DFT results

Calculations on Ca3Cu7Si4 (C2/m) with r²SCAN yield a number of 3d electrons per copper atom in filled states of 9.7, a centroid of the occupied Cu 3d PDOS (EF = 0) of -3.54 eV, a number of 3p electrons per silicon atom in filled states of 3.7 and a centroid of the occupied Si 3p PDOS (EF = 0) of -3.16 eV.
Calculations on Bi3AsS6 (P21/m) with r2SCAN+rVV10 yield a number of 6s electrons per bismuth atom in filled states of 2.0, a normalized first moment of the occupied Bi 6s projected density of states about the VBM of -10.04 eV, a number of 6p electrons per bismuth atom in filled states of 2.2, a number of 4s electrons per arsenic atom in filled states of 1.9, a normalized first moment of the occupied As 4s projected density of states about the VBM of -10.36 eV and a number of 4p electrons per arsenic atom in filled states of 2.6.
Calculations on PtAg2Zn3 (Cmmm) with r²SCAN yield a number of 5d electrons per platinum atom in filled states of 9.4, a centroid of the occupied Pt 5d PDOS (EF = 0) of -3.42 eV, a number of 4d electrons per silver atom in filled states of 9.9, a centroid of the occupied Ag 4d PDOS (EF = 0) of -5.37 eV, a number of 3d electrons per zinc atom in filled states of 10 and a centroid of the occupied Zn 3d PDOS (EF = 0) of -7.70 eV.
Calculations on SrPd4GaSn2 (R-3m) with r²SCAN yield a number of 4d electrons per palladium atom in filled states of 9.4, a centroid of the occupied Pd 4d PDOS (EF = 0) of -3.29 eV, a number of 4s electrons per gallium atom in filled states of 1.2, a centroid of the occupied Ga 4s PDOS (EF = 0) of -7.20 eV, a number of 4p electrons per gallium atom in filled states of 2.1 and a centroid of the occupied Ga 4p PDOS (EF = 0) of -4.17 eV.
Calculations on CoRhIO6 (P-31c) with r²SCAN yield a number of 2p electrons per oxygen atom in filled states of 4.8 and a normalized first moment of the occupied O 2p projected density of states about the VBM of -4.29 eV.
With r2SCAN+rVV10, we obtain for Rh(NH3)3Cl3 (P21/m) a number of 3p electrons per chlorine atom in filled states of 5.5 and a normalized first moment of the occupied Cl 3p projected density of states about the VBM of -2.11 eV.
With r²SCAN, we obtain for La2Cu2Ga3 (C2/m) a number of 5d electrons per lanthanum atom in filled states of 2.3, a centroid of the occupied La 5d PDOS (EF = 0) of -2.05 eV, a number of 4f electrons per lanthanum atom in filled states of 0.2, a centroid of the occupied La 4f PDOS (EF = 0) of -1.53 eV, a number of 3d electrons per copper atom in filled states of 9.7 and a centroid of the occupied Cu 3d PDOS (EF = 0) of -3.11 eV.
With r2SCAN+rVV10, we obtain for Cs3CePu2Te6 (C2/m) a number of 5p electrons per cesium atom in filled states of 6.0, a normalized first moment of the occupied Cs 5p projected density of states about the VBM of -9.17 eV, a number of 5d electrons per cerium atom in filled states of 1.7, a number of 4f electrons per cerium atom in filled states of 1.2, a normalized first moment of the occupied Ce 4f projected density of states about the VBM of -0.14 eV and a number of 6d electrons per plutonium atom in filled states of 2.0.
Calculations on Sc2NiIr3Si4 (P-4m2) with r²SCAN yield a number of 3p electrons per silicon atom in filled states of 2.9 and a centroid of the occupied Si 3p PDOS (EF = 0) of -4.43 eV.
With r²SCAN, we obtain for Th2CmO6 (P-3m1) a number of 6d electrons per thorium atom in filled states of 1.3, a centroid of the occupied Th 6d PDOS (EF = 0) of -3.20 eV, a number of 5f electrons per thorium atom in filled states of 0.6, a centroid of the occupied Th 5f PDOS (EF = 0) of -1.88 eV, a number of electrons in occupied 6d states per curium atom of 1.2 and a mean energy of the occupied curium 6d states measured from EF of -3.11 eV.
With r²SCAN, we obtain for SrRuRhAs2 (I-4m2) a number of 4d electrons per ruthenium atom in filled states of 7.4, a centroid of the occupied Ru 4d PDOS (EF = 0) of -2.78 eV, a number of 4d electrons per rhodium atom in filled states of 8.3, a centroid of the occupied Rh 4d PDOS (EF = 0) of -3.27 eV, a number of 4s electrons per arsenic atom in filled states of 1.7 and a centroid of the occupied As 4s PDOS (EF = 0) of -12.06 eV.
With r²SCAN, we obtain for WMn3B4 (Pm) a number of 5d electrons per tungsten atom in filled states of 5.0, a centroid of the occupied W 5d PDOS (EF = 0) of -3.87 eV, a number of 3d electrons per manganese atom in filled states of 5.7, a centroid of the occupied Mn 3d PDOS (EF = 0) of -2.63 eV, a number of 2p electrons per boron atom in filled states of 2.7 and a centroid of the occupied B 2p PDOS (EF = 0) of -5.26 eV.
Calculations on CdMnO2Cl (P21/m) with r2SCAN+U yield a number of 4d electrons per cadmium atom in filled states of 9.9, a normalized first moment of the occupied Cd 4d projected density of states about the VBM of -6.84 eV, a number of 3d electrons per manganese atom in filled states of 4.9, a normalized first moment of the occupied Mn 3d projected density of states about the VBM of -3.23 eV, a number of 2p electrons per oxygen atom in filled states of 5.2 and a normalized first moment of the occupied O 2p projected density of states about the VBM of -2.64 eV.
Calculations on Ni5Pt6In (P2/m) with r²SCAN yield a number of 5p electrons per indium atom in filled states of 2.4 and a centroid of the occupied In 5p PDOS (EF = 0) of -4.67 eV.
Calculations on Sr2EuPtO6 (P21/c) with r²SCAN yield a number of 2p electrons per oxygen atom in filled states of 5.0 and a centroid of the occupied O 2p PDOS (EF = 0) of -2.71 eV.
Calculations on K2EuP4O12 (I-4) with r²SCAN yield a number of 3p electrons per phosphorus atom in filled states of 0.8, a normalized first moment of the occupied P 3p projected density of states about the VBM of -9.38 eV, a number of 2p electrons per oxygen atom in filled states of 4.6 and a normalized first moment of the occupied O 2p projected density of states about the VBM of -7.72 eV.
Calculations on KNaZnP2O7 (P21/c) with r²SCAN yield a number of 3p electrons per potassium atom in filled states of 6.0, a normalized first moment of the occupied K 3p projected density of states about the VBM of -11.19 eV, a number of 3d electrons per zinc atom in filled states of 9.9, a normalized first moment of the occupied Zn 3d projected density of states about the VBM of -3.83 eV, a number of 3p electrons per phosphorus atom in filled states of 1.1 and a normalized first moment of the occupied P 3p projected density of states about the VBM of -5.00 eV.
With r²SCAN, we obtain for LaMn2P2 (I4/mmm) a number of 5d electrons per lanthanum atom in filled states of 2.2, a number of 4f electrons per lanthanum atom in filled states of 0.2, a centroid of the occupied La 4f PDOS (EF = 0) of -2.38 eV, a number of 3d electrons per manganese atom in filled states of 5.6, a centroid of the occupied Mn 3d PDOS (EF = 0) of -3.44 eV and a number of 3p electrons per phosphorus atom in filled states of 4.0.
With r²SCAN, we obtain for Sc3CoAl3Ge2 (P-62m) a number of 3d electrons per scandium atom in filled states of 1.9, a centroid of the occupied Sc 3d PDOS (EF = 0) of -2.33 eV, a number of 3d electrons per cobalt atom in filled states of 8.0, a centroid of the occupied Co 3d PDOS (EF = 0) of -1.91 eV, a number of 3p electrons per aluminum atom in filled states of 2.3 and a centroid of the occupied Al 3p PDOS (EF = 0) of -3.87 eV.
Calculations on Tl2U3WO12 (P-1) with r2SCAN+U yield a number of 5f electrons per uranium atom in filled states of 2.5, a normalized first moment of the occupied U 5f projected density of states about the VBM of -1.95 eV, a number of 5d electrons per tungsten atom in filled states of 2.9, a normalized first moment of the occupied W 5d projected density of states about the VBM of -5.00 eV, a number of 2p electrons per oxygen atom in filled states of 4.6 and a normalized first moment of the occupied O 2p projected density of states about the VBM of -2.94 eV.
With r²SCAN, we obtain for Sc3CoGa5 (P-62m) a number of 4p electrons per gallium atom in filled states of 2.4 and a centroid of the occupied Ga 4p PDOS (EF = 0) of -3.00 eV.
Calculations on ScIn2 (Cmmm) with r²SCAN yield a number of 3d electrons per scandium atom in filled states of 1.9, a centroid of the occupied Sc 3d PDOS (EF = 0) of -1.50 eV, a number of 5s electrons per indium atom in filled states of 1.1, a centroid of the occupied In 5s PDOS (EF = 0) of -5.65 eV, a number of 5p electrons per indium atom in filled states of 2.2 and a centroid of the occupied In 5p PDOS (EF = 0) of -3.08 eV.
With r²SCAN, we obtain for CoIn6Sn2 (P-62m) a number of 3d electrons per cobalt atom in filled states of 8.0, a centroid of the occupied Co 3d PDOS (EF = 0) of -1.42 eV, a number of 5s electrons per indium atom in filled states of 1.2, a centroid of the occupied In 5s PDOS (EF = 0) of -5.08 eV, a number of 5p electrons per indium atom in filled states of 1.8 and a centroid of the occupied In 5p PDOS (EF = 0) of -3.84 eV.
Calculations on C9H12BIO5 (P-1) with r2SCAN+rVV10 yield a number of 2p electrons per oxygen atom in filled states of 4.5, a normalized first moment of the occupied O 2p projected density of states about the VBM of -4.87 eV, a number of 5p electrons per iodine atom in filled states of 4.9 and a normalized first moment of the occupied I 5p projected density of states about the VBM of -1.71 eV.